triclinic TaNbTeSe₇ (#1) by PBE+SOC (remark: doubtful: it includes the strain energy of another functional's geometry) → ΔH_mix relative to TaNbTe₈ (P422) and TaNbSe₈ (P422) 1.327 meV atom⁻¹